Q: What does harmonic transition-state theory on optB88-vdW//rev-vdW-DF2 give for the reaction CH3CH2I* → CH3CHI* + H* on Ru(0001) precovered with 1.3 dmpd per nm² (1.59 nm² cell, dmpd: 2,4-dimethylpentadienyl) (remark: the same calculation in rev-vdW-DF2 missed its lab check on clean surfaces' barriers; only an estimate, as no saddle converged; further bonds break past the saddle)?
A: The log10 k_fwd (s⁻¹) at 200 °C is 3.4, the log10 k_fwd (s⁻¹) at 300 °C is 5.1, the log10 k_fwd (s⁻¹) at 400 °C is 6.2 and the 300 °C reverse rate constant per site at unit coverages, log10(k/s⁻¹) is 5.0.

Q: What does harmonic transition-state theory on r2SCAN+rVV10//rev-vdW-DF2 give for the reaction Ni(iPr-dad)2* → Ni(iPr-dad)* + iPr-dad* on Al/Ni-terminated NiAl(110) precovered with 21.9 Ni per nm² (1.64 nm² cell, iPr-dad: 1,4-diisopropyl-1,4-diazabutadiene) (remark: the same calculation in rev-vdW-DF2 missed its lab check on clean surfaces' barriers; may include the slab's own magnetism; the barrier may be far too high, as the path may not begin at the reactant's lowest pose; the program warned about an electronic state; DFT didn't follow the whole path; may be too fast, as any rise to the separated fragments isn't counted)?
A: The log10 k_fwd (s⁻¹) at 200 °C is 4.5, the log10 k_fwd (s⁻¹) at 300 °C is 6.1 and the log10 k_fwd (s⁻¹) at 400 °C is 7.2.

Q: What does harmonic transition-state theory on rev-vdW-DF2 give for Rh(CH2CHCH2)(CO)2* + H* → Rh(CO)2* + CH3CHCH2* on Rh(111) (9.9 H/nm² precoverage) (simulation cell of 1.01 nm² in the surface plane) (remark: this method missed its lab check on clean surfaces' barriers; the saddle has no imaginary mode on a rigid slab; the barrier may be too low, as DFT didn't follow the whole path; DFT didn't follow the whole path; the saddle is mainly another motion than the bond's breaking; may be too fast, as any rise to the separated fragments isn't counted)?
A: The log10 of the forward rate coefficient in s⁻¹ per surface site at 200 °C, for unit coverages of the reactants is -3.6, the log10 of the forward rate coefficient in s⁻¹ per surface site at 300 °C, for unit coverages of the reactants is -0.6 and the log10 of the forward rate coefficient in s⁻¹ per surface site at 400 °C, for unit coverages of the reactants is 1.6.

Task: estimate the harmonic transition-state theory on optB88-vdW//rev-vdW-DF2 result for bond scission in adsorbed CH3CHCH2N(CH3)CH3 yielding CH3N(CH3)CH2CHCH2* + H* on the Ni/Si termination of NiSi(010) (Miller indices for b < a < c) (remark: the same calculation in rev-vdW-DF2 missed its lab check on barriers).
Answer: log10 k_fwd (s⁻¹) at 200 °C -2.6, log10 k_fwd (s⁻¹) at 300 °C 0.1, log10 k_fwd (s⁻¹) at 400 °C 2.0 and 300 °C reverse rate constant per site at unit coverages, log10(k/s⁻¹) -3.0

Q: What does harmonic transition-state theory on rev-vdW-DF2 give for CH3CH2OH* → CH2CH2OH* + H* on Ir(111) with 2.5 nm⁻² of preadsorbed N,N'-dimethylacetamidinate (1.61 nm² cell, Me-amd: N,N'-dimethylacetamidinate) (remark: this method missed its lab check on clean surfaces' barriers)?
A: The log10 k_fwd (s⁻¹) at 200 °C is 2.4, the log10 k_fwd (s⁻¹) at 300 °C is 4.1, the log10 k_fwd (s⁻¹) at 400 °C is 5.2 and the 300 °C reverse rate constant per site at unit coverages, log10(k/s⁻¹) is 6.1.

Q: What does harmonic transition-state theory on RPBE//rev-vdW-DF2 give for bond scission in SiH3Cl* yielding SiH3* + Cl* on Si-terminated Mo3Si(110) after adsorption of an additional 8.9 Si atoms nm⁻² (simulation cell of 1.35 nm² in the surface plane) (remark: the reactant is unbound in this method, so this means little)?
A: The log10 k_fwd (s⁻¹) at 200 °C is 5.1, the log10 k_fwd (s⁻¹) at 300 °C is 6.2 and the log10 k_fwd (s⁻¹) at 400 °C is 7.0.

Q: What does harmonic transition-state theory on optB88-vdW//rev-vdW-DF2 give for the reaction AlCpI* → AlI* + (Cp)* on Al-terminated D023-ZrAl3(110) (remark: the same calculation in rev-vdW-DF2 missed its lab check on barriers)?
A: The log10 k_fwd (s⁻¹) at 200 °C is 9.2, the log10 k_fwd (s⁻¹) at 300 °C is 9.7, the log10 k_fwd (s⁻¹) at 400 °C is 10.1 and the 300 °C reverse rate constant per site at unit coverages, log10(k/s⁻¹) is 11.6.

Q: What does harmonic transition-state theory on RPBE//rev-vdW-DF2 give for the reaction Co(CO)3(NO)* → Co(CO)2(NO)* + CO* on the Co/Si termination of CoSi(100) precovered by CH3 at 5.1 per nm² (simulation cell of 1.17 nm² in the surface plane) (remark: the surface itself rearranges; the layer rearranges into a higher form than its reference, and a lower one may exist; an adsorbed state may be short-lived; the barrier may be too high, as the path starts above the reactants' lowest state; may be too fast, as any rise to the separated fragments isn't counted; the reactant is unbound in this method, so this means little)?
A: The log10 k_fwd (s⁻¹) at 200 °C is 4.2, the log10 k_fwd (s⁻¹) at 300 °C is 5.6 and the log10 k_fwd (s⁻¹) at 400 °C is 6.6.

Q: What does harmonic transition-state theory on r2SCAN+rVV10//rev-vdW-DF2 give for the reaction MoO2I2* → MoO2I* + I* on Mo(110) precovered with 3.6 C2H5 per nm² (1.12 nm² cell) (remark: the same calculation in rev-vdW-DF2 missed its lab check on clean surfaces' barriers; the layer rearranges into a higher form than its reference, and a lower one may exist; no saddle, as the path falls straight to the products; may be too fast, as any rise to the separated fragments isn't counted)?
A: The log10 k_fwd (s⁻¹) at 200 °C is 11.7, the log10 k_fwd (s⁻¹) at 300 °C is 11.9, the log10 k_fwd (s⁻¹) at 400 °C is 12.0 and the log₁₀ of the reaction probability per gas-surface collision at 300 °C, without blocking by the layer is 0.0.

Task: estimate the harmonic transition-state theory on rev-vdW-DF2 result for Co(CO)3(NO)* → Co(CO)2(NO)* + CO* on I-precovered, Si-terminated CoSi2(111) (5.4 I/nm²) (simulation cell of 1.12 nm² in the surface plane) (remark: this method missed its lab check on clean surfaces' barriers; DFT didn't follow the whole path; may be too fast, as any rise to the separated fragments isn't counted).
Answer: log10 k_fwd (s⁻¹) at 200 °C 3.0, log10 k_fwd (s⁻¹) at 300 °C 4.2, log10 k_fwd (s⁻¹) at 400 °C 5.0 and log₁₀ of the reaction probability per gas-surface collision at 300 °C, without blocking by the layer -10.3

Task: estimate the harmonic transition-state theory on optB88-vdW//rev-vdW-DF2 result for the reaction Hf(cyclo[C(CH2)CHCHCHCH])* → Hf* + cyclo[C(CH2)CHCHCHCH]* on Hf/N-terminated HfN(100) (remark: the same calculation in rev-vdW-DF2 missed its lab check on barriers; DFT didn't follow the whole path).
Answer: log10 k_fwd (s⁻¹) at 200 °C -3.2, log10 k_fwd (s⁻¹) at 300 °C -0.4, log10 k_fwd (s⁻¹) at 400 °C 1.6 and 300 °C reverse rate constant per site at unit coverages, log10(k/s⁻¹) 7.5

Task: estimate the harmonic transition-state theory on r2SCAN+rVV10//rev-vdW-DF2 result for the reaction OH* → H* + O* on Al/Cu-terminated η2-CuAl(001) (axes b < c < a) (remark: the same calculation in rev-vdW-DF2 missed its lab check on barriers).
Answer: log10 k_fwd (s⁻¹) at 200 °C 3.6, log10 k_fwd (s⁻¹) at 300 °C 5.2, log10 k_fwd (s⁻¹) at 400 °C 6.4 and 300 °C reverse rate constant per site at unit coverages, log10(k/s⁻¹) 5.1

Q: What does harmonic transition-state theory on rev-vdW-DF2 give for the reaction Al(N(CH3)2)Cl* → AlCl* + N(CH3)2* on Al-terminated Ni2Al3(10-11) (remark: this method missed its lab check on barriers)?
A: The log10 k_fwd (s⁻¹) at 200 °C is 4.8, the log10 k_fwd (s⁻¹) at 300 °C is 6.2, the log10 k_fwd (s⁻¹) at 400 °C is 7.3 and the 300 °C reverse rate constant per site at unit coverages, log10(k/s⁻¹) is 4.3.

Task: estimate the harmonic transition-state theory on optB88-vdW//rev-vdW-DF2 result for Co(N,N,N',N'-tetramethylethylenediamine)Cl2* + B* → Co(N,N,N',N'-tetramethylethylenediamine)Cl* + BCl* on Co(0001) (tmeda: tetramethylethylenediamine) (remark: the same calculation in rev-vdW-DF2 missed its lab check on barriers; a bond is so stretched that an adsorbate may be little more than its pieces; the path may not begin at the reactant's pose; only an estimate, as no saddle converged; further bonds break past the saddle).
Answer: log10 of the forward rate coefficient in s⁻¹ per surface site at 200 °C, for unit coverages of the reactants 2.8, log10 of the forward rate coefficient in s⁻¹ per surface site at 300 °C, for unit coverages of the reactants 4.6 and log10 of the forward rate coefficient in s⁻¹ per surface site at 400 °C, for unit coverages of the reactants 5.9

Q: What does harmonic transition-state theory on optB88-vdW//rev-vdW-DF2 give for the reaction Rh(CH2CHCH2)(CO)2* → Rh(CO)2* + CH2CHCH2* on Si-terminated MnP-type RhSi(011) (axes b < a < c) precovered with 7.6 Cl per nm² (simulation cell of 1.58 nm² in the surface plane) (remark: the same calculation in rev-vdW-DF2 missed its lab check on clean surfaces' barriers; the layer rearranges into a higher form than its reference, and a lower one may exist; the barrier may be too high, as the path starts above the reactants' lowest state; may be too fast, as any rise to the separated fragments isn't counted)?
A: The log10 k_fwd (s⁻¹) at 200 °C is 7.5, the log10 k_fwd (s⁻¹) at 300 °C is 8.7 and the log10 k_fwd (s⁻¹) at 400 °C is 9.5.

Task: estimate the harmonic transition-state theory on rev-vdW-DF2 result for the reaction SiH2Cl2* → SiHCl2* + H* on Si-terminated PtSi(011) (axes b < a < c) precovered with 4.4 PF3 per nm² (simulation cell of 1.58 nm² in the surface plane) (remark: this method missed its lab check on clean surfaces' barriers; the layer has a lower arrangement that the search missed; the barrier may be too high, as the path starts above the reactants' lowest state; the layer rearranges into a higher form than its reference, and a lower one may exist; the search may have missed a lower arrangement of the layer).
Answer: log10 k_fwd (s⁻¹) at 200 °C 2.6, log10 k_fwd (s⁻¹) at 300 °C 4.1, log10 k_fwd (s⁻¹) at 400 °C 5.2 and log₁₀ of the reaction probability per gas-surface collision at 300 °C, without blocking by the layer -9.8